Simulation summary

A sheet of Al6Te2SSe3 was studied in PBEsol+D3(BJ) (remark: doubtful: it includes the strain energy of another functional's geometry), where its ΔE_mix vs. isostructural 2D Al2TeSe and 2D Al2SSe equals -15.1 meV per atom.